Computed values

* AgSnSb (F-43m), (110) surface, 9.5 Å film: PBEsol specific surface energy 0.56 J m⁻²
* Ga2SiSe (I-42d): optPBE-vdW average electron effective mass 0.07 m_0
* rhombohedral Pb$_{3}$SnS$_{3}$Se (R3m, No. 160): HSE06 theoretical largest gap near E$_{F}$ 0.567 eV, theoretical energy of the lowest unoccupied state relative to the highest occupied state 0.567 eV
* monoclinic TeOSe (P2$_{1}$/m, No. 11), antimony-for-selenium substitution, 1-in-8 replacement: PBEsol theoretical largest gap near E$_{F}$ 0.564 eV, theoretical energy of the lowest unoccupied state relative to the highest occupied state 0.129 eV
* ScZr$_{2}$N$_{3}$, film with its surfaces parallel to the (10-10) planes, film thickness ~11 Å, {211}-oriented with respect to the parent cubic axes, C in place of the outermost N: r2SCAN theoretical band gap 0.00 eV
* tetragonal GeS$_{2}$ (P4$_{2}$/nmc, No. 137), rhodium-for-germanium substitution, 1-in-8 replacement: SOGGA11 (remark: doubtful: it includes the strain energy of another functional's geometry) substitution energy E$_{sub}$ 2.30 eV
* orthorhombic Ti$_{2}$Co$_{7}$ (001) surface (Fmmm, No. 69), 17.4 Å thick layer: PBEsol mean nearest-neighbour distance 2.336 Å, z$_{max}$ − z$_{min}$ of the slab's atomic positions 15.57 Å, minimum atomic pair distance r$_{min}$ 2.192 Å
* monoclinic Tl$_{2}$Cu$_{2}$HfSe$_{4}$ (010) surface (C2/m, No. 12), 3.8 Å thick layer: HSE06 mean nearest-neighbour distance 2.558 Å, z$_{max}$ − z$_{min}$ of the slab's atomic positions 3.538 Å, minimum atomic pair distance r$_{min}$ 2.376 Å
* Ag2HgGeSSe3 (Cm), (010) surface, 4.1 Å film: WC electron affinity 3.70 eV
* orthorhombic YZn$_{2}$Ge$_{2}$ (001) surface (Cmcm, No. 63), 4.0 Å thick layer: mBEEF (remark: doubtful) work function Φ 4.39 eV
* Sr2TeBr2 (R-3m), sheet, 3 layers: HSE06+D3 (remark: doubtful: the cell may not be fully relaxed) thickness excluding van der Waals radii 26.68 Å, mean spacing of neighbouring layers 9.894 Å
* YHfNi2Al4 (Amm2), (010) surface, 6.1 Å film: HSE06 (remark: doubtful: it includes the strain energy of another functional's geometry) specific surface energy 1.93 J m⁻²
* rhombohedral Sc$_{2}$Ir$_{3}$Sn$_{2}$ (R3m, No. 160), neutral iridium vacancy defect (site 3 of 3), vs. pure elements, 28 atoms/cell: HSE06 (remark: doubtful: it includes the strain energy of another functional's geometry) energy of formation 1.39 eV
* trigonal Mg$_{3}$Y$_{3}$PdCuAl (P3, No. 143), neutral yttrium vacancy defect, vs. pure elements, 27 atoms/cell: r2SCAN energy of formation 2.82 eV
* orthorhombic InAlBSb$_{3}$ (010) surface (Imm2, No. 44), 6.2 Å thick layer: r2SCAN mean density of states in a window of roughly ±0.2 eV centred on E$_{F}$ 0.196 states/eV per atom
* orthorhombic WMo$_{2}$Ge$_{6}$ (Fmmm, No. 69): PBEsol volume per atom 14.9 Å³/atom